DFT results

In2Ga2S3Se (Cm) by EV93 → mh* (harmonic average over directions) 0.452 m0
AuAlTe2 (#166) by r²SCAN → mh* (harmonic average over directions) 0.384 m0
LaBiO2Se (P21/m) by LDA (remark: doubtful) → mh* (harmonic average over directions) 0.922 m0
Mo2SnPbO8 (P21) by GAM → mh* (harmonic average over directions) 2.602 m0, energy of mixing ΔE_mix (reference states: MoSnO4 and MoPbO4, both in space group P213) -1.161 meV atom⁻¹
YGaO3 (#54) by PBEsol → mh* (harmonic average over directions) 0.864 m0
MgCd3STe3 (P3m1) by GLLB-SC → mh* (harmonic average over directions) 0.311 m0
Ag3Al2GaS6 (#157) by PBEsol → mh* (harmonic average over directions) 0.629 m0, shear modulus (VRH average) 32.83 GPa, Hill-averaged Young's modulus 87.18 GPa, maximum zone-centre phonon frequency ω_max of the modelled cell 417.6 cm⁻¹, energy of mixing ΔE_mix (reference states: AgAlS2 and AgGaS2, both in space group P3m1) 1.390 meV atom⁻¹, Poisson's ratio νH in the Hill approximation 0.328
Cu2AlInW4O16 (#5) by mBEEF (remark: doubtful) → mh* (harmonic average over directions) 4.556 m0
MgGaAlSe2Te2 (#5) by PBEsol → mh* (harmonic average over directions) 0.328 m0, shear modulus (VRH average) 17.16 GPa, Hill-averaged Young's modulus 43.83 GPa, Poisson's ratio νH in the Hill approximation 0.277, speed of sound (longitudinal, polycrystalline) 3.522 km/s
Sc4InYN6 (#12) by r²SCAN → mh* (harmonic average over directions) 0.488 m0
TaSe2H (R3m) by rev-vdW-DF2 → mh* (harmonic average over directions) 1.081 m0, shear modulus (VRH average) 32.86 GPa, Hill-averaged Young's modulus 81.08 GPa, elastic constant C11 202.2 GPa, elastic constant C12 55.77 GPa
Be2Zn2Te3S (Cm) by r²SCAN → mh* (harmonic average over directions) 0.323 m0, maximum zone-centre phonon frequency ω_max of the modelled cell 529.5 cm⁻¹, energy of mixing ΔE_mix (reference states: BeZnS2 and BeZnTe2, both in space group Cm) 63.86 meV atom⁻¹
Zn2Hf2S5O (#1) by PBEsol → mh* (harmonic average over directions) 0.728 m0, shear modulus (VRH average) 32.80 GPa, Hill-averaged Young's modulus 83.59 GPa, maximum zone-centre phonon frequency ω_max of the modelled cell 678.8 cm⁻¹, energy of mixing ΔE_mix (reference states: ZnHfO3 and ZnHfS3, both in space group R3c) -11.77 meV atom⁻¹, Poisson's ratio νH in the Hill approximation 0.274
Y4InAl2N7 (#160) by PBEsol → mh* (harmonic average over directions) 0.642 m0, shear modulus (VRH average) 88.77 GPa, Hill-averaged Young's modulus 229.7 GPa, elastic constant C11 320.4 GPa, elastic constant C12 139.1 GPa
CaMgGe (#129) by HSE06 (remark: doubtful) → mh* (harmonic average over directions) 0.219 m0
SrZn2TeO6 (#148) by PBEsol (remark: doubtful) → mh* (harmonic average over directions) 2.109 m0
BTaO4 (#216) by LDA+U (remark: doubtful) → mh* (harmonic average over directions) 1.817 m0
Mg2HgZnS4 (#160) by PBEsol → mh* (harmonic average over directions) 0.424 m0, shear modulus (VRH average) 19.02 GPa, Hill-averaged Young's modulus 51.77 GPa, elastic constant C11 92.45 GPa, elastic constant C12 47.80 GPa
In2Al5As6P (#160) by PBEsol → mh* (harmonic average over directions) 0.240 m0
Al7PAs6 (#160) by r²SCAN → mh* (harmonic average over directions) 0.294 m0
FrCsAgScCl6 (#216) by r²SCAN → mh* (harmonic average over directions) 0.966 m0
Cs4CuBr3 (Cmmm) by vdW-DF2 (remark: doubtful) → mh* (harmonic average over directions) 2.897 m0
BaAu2SiSe4 (#23) by r²SCAN → mh* (harmonic average over directions) 0.466 m0
In2Al5Sb4As3 (#160) by LDA → mh* (harmonic average over directions) 0.131 m0
KAgO (#129) by TASK (remark: doubtful) → mh* (harmonic average over directions) 2.543 m0
MgInAlTe4 (#82) by r²SCAN+SOC → mh* (harmonic average over directions) 0.311 m0
Li2SrSe2 (#164) by WC → mh* (harmonic average over directions) 0.501 m0
Na2Li2SSe (#99) by WC (remark: doubtful) → mh* (harmonic average over directions) 0.652 m0
CsTl2NbSe4 (#121) by AM05 → mh* (harmonic average over directions) 0.584 m0
Na2Li2PtO4 (#12) by PBEsol (remark: doubtful) → mh* (harmonic average over directions) 2.305 m0
Rb3PSe4 (#217) by BEEF-vdW → mh* (harmonic average over directions) 1.607 m0, elastic constant C11 27.73 GPa, elastic constant C12 5.00 GPa, elastic constant C44 -3.09 GPa
In5GaAsPSb4 (Cm) by HISS+SOC (remark: doubtful: the gap is so narrow that the bands may be inverted) → mh* (harmonic average over directions) 0.064 m0